Cs2Cu2ZrTe4 (C222, orthorhombic); GGA-PBEsol; formation enthalpy -0.7 eV/atom
VPt3 (Pm-3m, cubic), external pressure of 3 GPa; PBEsol+DMFT; largest screened d-shell local moment in the paramagnetic phase 1.281 Bohr magnetons; max. instantaneous d moment 2.183 Bohr magnetons; ratio of the quasiparticle effective mass to the band mass 2.016
Sc2Rh4ZnIn (R-3m, rhombohedral); LDA (remark: doubtful: it includes the strain energy of another functional's geometry); formation enthalpy -0.8 eV/atom
C7H5NO5 (P-1); N12; electron band mass 4.00 m₀
ordered Mg1.5Cd0.5SnS3 (P4mm, tetragonal); r2SCAN+rVV10; crystallographic density D_x 3.459 g/cm3; nearest-neighbor distance averaged over all atoms 2.530 angstrom; lattice constant a 4.911 angstrom; cell length c 12.24 angstrom; average nearest-neighbor distance at the 4-coordinate S site 2.589 angstrom
ZnSnAs2 (Amm2); PET-OMAD-S (machine-learned potential); formation enthalpy -0.1 eV/atom [experiment: ZnSnAs2 (I-42d): formation enthalpy = -58.6 kJ/mol]
C7H5I2NO2 (P-1, triclinic); HSE06+D3(BJ); calculated VBM–CBM gap 3.6 eV
Ru3WGe4 (R3, rhombohedral); HSE06; mean density of states in a window of roughly ±0.2 eV centred on E_F 0.340 states/eV per atom
LaCoPtSi2 (P4/nmm, tetragonal); HSE06; atomic volume 17 Å³/atom
BaCu2P2 (P4/nmm), -1.5% biaxial strain in the (001) plane; r²SCAN (remark: doubtful); energy difference ΔE with respect to the unstrained lattice 3.820 meV per atom
YMnFeGe2 (I-4m2, tetragonal), (001) in-plane biaxial strain of +1.5%; LDA; mean density of states in a window of roughly ±0.2 eV centred on E_F 0.532 states/eV per atom; spin polarization ratio near the Fermi energy -20.42 %; maximum local spin moment 2.121 Bohr magnetons; magnetocrystalline anisotropy per atom (positive favours an easy axis over an easy plane) 0.087 meV per atom; MCA energy density (+ easy axis, − easy plane) 0.896 MJ/m³; orbital magnetic moment of the most magnetic element 0.028 Bohr magnetons
Rh8Au (I4/mmm, tetragonal), (001) in-plane biaxial strain of -1%; MACE-MPA-0 (machine-learned potential); energy difference ΔE with respect to the unstrained lattice 3.147 meV per atom; average of the two in-plane principal stresses (tension taken as positive) -3.558 GPa